Compound  Space group  Method  Bulk elastic modulus [GPa]
Ta5NbSi4  P4/m  r2SCAN  221
Al6Cu3NiPt6  I4mm, No. 107  PET-OMat-S (machine-learned potential)  143
Na6TeSeH2  Fm-3m  PBEsol+D3(BJ)  32
BrCl2LiMg  P2_1/m, No. 11  PET-OMat-S (machine-learned potential)  16